Simulation summary

TaNb2Ir [No. 131], N_{i}[0] center, 32-atom simulation cell, with respect to the elemental phases; DFT-r2SCAN (remark: doubtful: the cell's symmetry or starting geometry may have kept it from a lower structure); formation energy 0.41 eV